compound, space group, case, functional, remark, calculated band-gap energy [eV]
LuMg3, Pm-3m, -, rev-vdW-DF2, -, 0.00
Mo4CP2, "P-62m, #189", in the unit cell of V4CP2, BLYP, -, 0.00
Sn3MoSe8, "P-6m2, #187", -, rVV10, -, 0.00
Ta2HfNbCo6Ga2, P3m1, -, r²SCAN, -, 0.00
La2AlGaSe6, "P4/mmm, #123", -, LAK, -, 0.00
cubic perovskite KZnF3, -, uniaxially strained by +2% along [001], GW (G0W0@PBE), -, 7.16
MgHgI4, "P-4m2, #115", biaxially strained by +1.5% in the (001) plane, GW (G0W0@LDA), -, 2.87
CsRbPb2Sn2O7, "P3, #143", uniaxially strained by +2% along [1-100], GGA-PBEsol, "doubtful: the cells may differ in a second way, such as a distortion that only some of them made, so their differences needn't come from the stated change", 2.68